DFT results

Calculations on TiPd5Au6 (Cmmm) with r2SCAN yield a shortest Ti–Pd distance of 2.74 Å, a shortest Pd–Au distance of 2.77 Å and a d<sub>NN</sub>(Pd–Pd) of 2.82 Å. Calculations on CsRb<sub>2</sub>MoCl<sub>8</sub> (P2/m) with r²SCAN+U+rVV10 yield a shortest Mo–Cl distance of 2.38 Å, a d<sub>NN</sub>(Cl–Cl) of 2.72 Å, a shortest Rb–Cl distance of 3.15 Å and a shortest Cs–Cl distance of 3.68 Å. Calculations on HfTa<sub>3</sub>N<sub>6</sub> (P2<sub>1</sub>/m) with r2SCAN yield a shortest Ta–N distance of 2.01 Å and a shortest Hf–N distance of 2.26 Å. With r2SCAN, we obtain for Ba3PdAg2 (Pnma) a shortest Pd–Ag distance of 2.85 Å and a shortest Ba–Pd distance of 3.25 Å. With r²SCAN+rVV10, we obtain for C<sub>2</sub>H<sub>6</sub>Br<sub>2</sub>SSe (P2<sub>1</sub>/c) a shortest C–H distance of 1.09 Å, a shortest C–S distance of 1.79 Å, a shortest Se–S distance of 2.28 Å and a shortest Se–Br distance of 2.49 Å. With r²SCAN+U+rVV10, we obtain for In<sub>2</sub>CrBr<sub>8</sub> (C2/m) a shortest In–Br distance of 2.47 Å and a shortest Cr–Br distance of 2.58 Å. With r2SCAN, we obtain for Zr<sub>3</sub>RhAl<sub>3</sub>Si<sub>2</sub> (P-62m) a shortest Rh–Al distance of 2.55 Å, a shortest Al–Si distance of 2.57 Å and a shortest Zr–Si distance of 2.81 Å. Calculations on Y<sub>2</sub>CuGe (Amm2) with r2SCAN yield a shortest Cu–Ge distance of 2.60 Å, a shortest Y–Cu distance of 2.98 Å and a shortest Y–Ge distance of 2.98 Å. Calculations on Pd<sub>5</sub>PtAg<sub>4</sub> (P4/mmm) with r2SCAN yield a shortest Pd–Pt distance of 2.77 Å, a d<sub>NN</sub>(Ag–Ag) of 2.81 Å and a d<sub>NN</sub>(Pd–Pd) of 2.81 Å. With r2SCAN, we obtain for Ca3Ni7B2 (R-3m) a shortest Ni–B distance of 1.99 Å, a d<sub>NN</sub>(Ni–Ni) of 2.48 Å and a shortest Ca–Ni distance of 2.89 Å. Calculations on Ti<sub>7</sub>VN<sub>8</sub> (Fm-3m) with r2SCAN yield a shortest Ti–N distance of 2.10 Å and a shortest V–N distance of 2.12 Å. Calculations on RbSbBr<sub>6</sub> (C2/c) with r²SCAN+rVV10 yield a shortest Sb–Br distance of 2.57 Å and a shortest Rb–Br distance of 3.63 Å. Calculations on Rb<sub>2</sub>Li<sub>2</sub>ZrS<sub>4</sub> (C2/m) with r2SCAN yield a shortest Li–S distance of 2.36 Å, a shortest Zr–S distance of 2.58 Å and a shortest Rb–S distance of 3.37 Å. With r²SCAN+rVV10, we obtain for Rb<sub>4</sub>SrCl<sub>6</sub> (R-3c) a shortest Sr–Cl distance of 2.85 Å and a shortest Rb–Cl distance of 3.25 Å. Calculations on KBaHgAs (F-43m) with r²SCAN+rVV10 yield a shortest Ba–As distance of 3.44 Å, a shortest Ba–Hg distance of 3.44 Å and a shortest K–Hg distance of 3.44 Å. With r²SCAN+rVV10, we obtain for Ca<sub>5</sub>GaCl<sub>5</sub> (C2/m) a shortest Ca–Ga distance of 2.80 Å and a shortest Ca–Cl distance of 2.86 Å.